Computed values

When an extra Ru atom in amorphous Y2Si2O7 (charge +2, Fermi level at mid-gap, mean over cells' lowest sites) is calculated with r2SCAN+rVV10 on r2SCAN geometries (remark: not checked against measurements; a learned potential made the glass), the solution energy (against bulk Ru) is 3.11 eV and the solution energy (against a free Ru atom) is -3.56 eV.
When a Cl_{i} center in cubic ScAl3 (Pm-3m) (most stable configuration, Cl chemical potential from HCl (reactant) and H2 (product)) is calculated with PBEsol on rescaled r2SCAN geometries (remark: not checked against measurements), the solution energy (without zero-point energy) is 4.09 eV and the solution energy (with zero-point energy from r2SCAN) is 4.08 eV.
When a Hf_{Ni} center in cubic AlNi (Pm-3m) (chemical potentials bounded by the elemental phases or spontaneous vacancy formation, competing compounds not considered) is calculated with PBEsol on r2SCAN geometries (remark: not checked against measurements), the solution energy (Ni-rich, Hf from bulk Hf) is 2.83 eV and the solution energy (Al-rich, Hf from bulk Hf) is 1.71 eV.
We ran r2SCAN+rVV10 on one NO molecule in hydrogenated amorphous silicon nitride (SiN:H) with 20% H (modelled as Si44N62H26) (at one cell's lowest site, centred 2.05 Å from the nearest atom of the undisturbed glass, closest contact N to H 2.15 Å) (remark: not checked against measurements; the glass is a bond-switching model; the search can miss sites where the gas takes an electron or reacts) and found that its solution energy (from the free gas, negative if bound) is -0.07 eV and its zero-point correction to the solution energy is 0.04 eV.
When one CH4 molecule in normal-density SiO2 continuous random network generated by bond switching (lowest-energy interstitial site of one cell, centre 3.25 Å from the nearest pristine host atom, shortest contact with the host H···O 2.41 Å) is calculated with rev-vdW-DF2 on r2SCAN+rVV10 geometries (remark: not checked against measurements; the glass is a bond-switching model), the solution energy (from the free gas, negative if bound) is -0.26 eV.
We ran DFT (r2SCAN) on a Cu_{i} center in hexagonal TaN (P-6m2) (remark: not checked against measurements) and found that its solution energy (against bulk Cu) is 7.88 eV.
We ran optB86b-vdW on r2SCAN geometries on Fe on Si's site in TiSi2 (Fddd) (remark: not checked against measurements) and found that its solution energy (against bulk Fe and bulk Si) is 1.48 eV.
We ran RPBE on r2SCAN geometries on a Li_{Zr} center in cubic ZrN (Fm-3m) (remark: not checked against measurements) and found that its solution energy (against bulk Li and bulk Zr) is 1.00 eV.
We ran PBEsol on r2SCAN geometries on an interstitial metal atom, Y, in a-SiN:H with hydrogen concentration of 20 at.% (charge state q = +2, electron chemical potential at midgap, average over the cells' most stable sites) (remark: not checked against measurements; the glass is a bond-switching model; charge or spin leaves the guest in some cells) and found that its solution energy (against bulk Y) is -0.19 eV and its solution energy (against a free Y atom) is -4.80 eV.
When a N_{i} center in cubic AlOs (Pm-3m) (N absorbed from N2 gas into its preferred site, coordinated to 2 Al and 4 Os) is calculated with DFT (r2SCAN) (remark: not checked against measurements), the solution energy (without zero-point energy) is 1.03 eV and the solution energy (with zero-point energy) is 1.06 eV.
When a Co_{i} center in cubic WN (Pm-3m) is calculated with optB86b-vdW on r2SCAN geometries (remark: not checked against measurements), the solution energy (against bulk Co) is 0.96 eV.
When an O_{i} center in cubic Ta (Im-3m) (energetically favored site, oxygen surrounded by 6 Ta, supplied by H2O decomposition giving off H2) is calculated with r2SCAN+rVV10 on rescaled r2SCAN geometries (remark: the same calculation in r2SCAN missed its lab check on heats of solution), the solution energy (without zero-point energy) is -1.80 eV and the solution energy (with zero-point energy from r2SCAN) is -2.02 eV.
We ran RPBE on r2SCAN geometries on W on Ti's site in TiC (Fm-3m) (remark: not checked against measurements) and found that its solution energy (against bulk W and bulk Ti) is 0.79 eV.
When Cl bound to the C vacancy in cubic TaC (Fm-3m) (Cl coordination: 6 Ta + 12 C, incl. E_f of the C vacancy, μ_Cl from Cl2(g), μ_C from elemental C) is calculated with RPBE on rescaled r2SCAN geometries (remark: not checked against measurements), the solution energy (without zero-point energy) is 3.65 eV and the solution energy (with zero-point energy from r2SCAN) is 3.69 eV.
When Cs interstitial in a-Si3N4 (charge state q = +1, electron chemical potential at midgap, average over the cells' most stable sites) is calculated with DFT (r2SCAN) (remark: not checked against measurements; a learned potential made the glass; the guest binds to a flaw of the glass in some cells; the glass settled further in some cells), the solution energy (against bulk Cs) is 1.21 eV and the solution energy (against a free Cs atom) is 0.54 eV.
When a W_{Zr} center in hexagonal Zr (P6_3/mmc) is calculated with RPBE on r2SCAN geometries (remark: not checked against measurements), the solution energy (against bulk W) is 1.42 eV.
We ran HSE06 on r2SCAN geometries on Na interstitial in a-ZrSiO4 (charge state q = +1, electron chemical potential at midgap, average over the cells' most stable sites) (remark: not checked against measurements; a learned potential made the glass) and found that its solution energy (against a free Na atom) is -3.84 eV.
When one Ar atom in P-doped silica glass (PSG, atomic P/Si = 1/8, Si32P4O74 supercell) (lowest-energy interstitial site of one cell, centre 3.02 Å from the nearest pristine host atom, shortest contact with the host Ar···O 3.16 Å) is calculated with PBE0-D3(BJ) on r2SCAN+rVV10 geometries (remark: not checked against measurements; the glass is a bond-switching model), the solution energy (from the free gas, negative if bound) is -0.18 eV.
We ran r2SCAN on r2SCAN+rVV10 geometries on one HF molecule in organosilicate glass (SiCOH) with CH2 as a quarter of its bridges (modelled as Si32C16O48H32) (at one cell's lowest site, centred 2.38 Å from the nearest atom of the undisturbed glass, closest contact H to O 1.61 Å) (remark: not checked against measurements; the glass is a bond-switching model) and found that its solution energy (from the free gas, negative if bound) is -0.44 eV.
We ran r2SCAN+rVV10 on r2SCAN geometries on an interstitial Cu in organosilicate glass (SiCOH), CH3/Si = 1/3 (charge state q = +1, electron chemical potential at midgap, average over the cells' most stable sites) (remark: not checked against measurements; the glass is a bond-switching model) and found that its solution energy (against bulk Cu) is 2.18 eV and its solution energy (against a free Cu atom) is -1.96 eV.
We ran DFT (r2SCAN) on Bi interstitial in a-W2N (relaxation started from the biggest holes in the network, averaged over sites) (remark: not checked against measurements; a learned potential made the glass) and found that its solution energy (against bulk Bi) is 2.07 eV.
When a Mo_{Ti} center in tetragonal Ti2N (P4_2/mnm) is calculated with RPBE on r2SCAN geometries (remark: not checked against measurements), the solution energy (against bulk Mo and bulk Ti) is 1.24 eV.
We ran DFT (r2SCAN) on an interstitial Mo in p-OSG (SiCOH), CH3/Si = 2/3 (charge state q = +2, electron chemical potential at midgap, average over the cells' most stable sites) (remark: not checked against measurements; the glass is a bond-switching model) and found that its solution energy (against bulk Mo) is 6.07 eV and its solution energy (against a free Mo atom) is 0.46 eV.
We ran RPBE on r2SCAN geometries on a Na_{Si} center in hexagonal TaSi2 (P6_222) (chemical potentials bounded by the elemental phases or spontaneous vacancy formation, competing compounds not considered) (remark: not checked against measurements) and found that its solution energy (Ta-rich, Na from bulk Na) is 2.46 eV and its solution energy (Si-rich, Na from bulk Na) is 3.12 eV.